Computed values

Compound, System, Method, Remark, net atomic charge of sulfur in the Hirshfeld scheme [e], Hirshfeld spin population on the S atom
gaseous S(NHMe)(NEtMe)⁻, "doublet, in loosely held pieces, anion of: (ethylmethylamido)(methylamido)sulfur", ωB97X-D3(BJ), the ion is at best metastable, -0.51, 0.00